Formula & Symmetry & System & Method & Remark & Result \\
\hline
Ta$_{4}$W$_{3}$ & I4/mmm & (112) face & r2SCAN & - & specific surface energy 3.14 J/m2 \\
Sr15HgCo8Nb8O48 & I-4 & - & r²SCAN+U & - & B$_{0}$ 188 GPa \\
LaMgNi$_{2}$Pb$_{2}$ & P$\bar{3}$m1 & - & r2SCAN & - & mass per unit volume 8.94 g/cc; energy relative to competing phases 99 meV per atom; atomisation energy per atom 3.74 eV per atom; N(E$_{F}$) 0.51 per eV per atom \\
Cs$_{2}$TiGe$_{3}$O$_{9}$ & P6$_{3}$/m & - & r2SCAN & - & computed minimum direct band gap 3.70 eV \\
Sr2PtAgSn2 & Pmc21 & - & r²SCAN+rVV10 & - & shear modulus 29 GPa; E 76 GPa \\
Ta4MoFe & P4/mmm & - & r2SCAN & - & shear modulus 85 GPa; E 225 GPa \\
Rb$_{3}$OCl & Pnma & - & HSE06 & - & computed band gap E$_{g}$ 2.65 eV \\
Y$_{3}$VO$_{6}$ & Cmc2$_{1}$ & - & r2SCAN & the magnetic order is undecided & maximum on-site magnetic moment 1.42 Bohr magnetons; saturation magnetization 0.17 T; ferromagnetic stabilization energy relative to the lowest competing magnetic order 0.0 meV per magnetic atom \\
ScW(PO$_{4}$)$_{3}$ & R$\bar{3}$ & - & r2SCAN & - & shear modulus 41 GPa; E 98 GPa \\
MgAg$_{5}$Zn$_{4}$ & P4/mmm & - & r2SCAN & - & V/N 16.0 Å³/atom \\
Bi$_{5}$CuS$_{8}$ & C2 & (100) face & r²SCAN+rVV10 & - & specific surface energy 0.46 J/m2 \\
HfZr$_{2}$Si$_{2}$ & P4/mbm & - & r²SCAN+rVV10 & - & V/N 18.4 Å³/atom \\
Ca$_{3}$Ag$_{2}$Cl$_{8}$ & R$\bar{3}$m & - & r2SCAN & - & formation energy per atom -2.05 eV per atom \\
Ba$_{3}$Ge$_{2}$O$_{7}$ & I4/mmm & - & r2SCAN & - & V/N 13.7 Å³/atom \\
Ho$_{4}$SiTe$_{3}$ & Cmmm & - & r²SCAN+rVV10 & - & mass per unit volume 8.12 g/cc; energy relative to competing phases 6 meV per atom; N(E$_{F}$) 0.37 per eV per atom \\
ilmenite-type ZnGeO$_{3}$ & R$\bar{3}$ & (0001) face & the study of adsorption in HSE06 (starting from r²SCAN's structures) & - & energy of adsorption of OH from the Heyd–Scuseria–Ernzerhof (HSE06) functional 2.35 eV \\
Fe$_{5}$Al$_{3}$B$_{2}$ & P4/mbm & - & r2SCAN & - & total magnetic moment per atom 0.00 μB/atom \\
Sc$_{2}$HfN$_{2}$ & R$\bar{3}$m & (01$\bar{1}$5) face & r2SCAN & - & specific surface energy 1.44 J/m2 \\
Mn₃NiMgO₈ & P6₃mc, #186 & - & r²SCAN+U & - & formation energy per atom -1.96 eV per atom \\
Fe8Al & R-3 & (02-21) surface & r2SCAN & - & specific surface energy 2.54 J/m2 \\
MgHg$_{3}$Te$_{4}$ & P$\bar{4}$3m & (110) face & r²SCAN+rVV10 & - & semilocal IP 5.31 eV; electron affinity χ from a semilocal functional 4.94 eV \\
Y$_{4}$Cu$_{2}$AuSb$_{8}$ & I$\bar{4}$2m & - & r²SCAN+rVV10 & - & shear modulus 30 GPa; E 79 GPa \\
Zr$_{5}$O$_{2}$N$_{5}$ & C2/m & Li$_{i}$ & r2SCAN & - & binding energy of an extra lithium atom to the host lattice -0.51 eV; intercalation voltage for one added Li atom -0.51 V; effective volume of one added lithium atom 5.4 Å3; Δμ$_{tot}$ of the cell upon incorporation of a single Li atom 0.00 Bohr magnetons \\
Sc9Te2 & Cmc21 & - & r²SCAN+rVV10 & - & surface energy for the energetically favored orientation and termination 1.15 J/m2 \\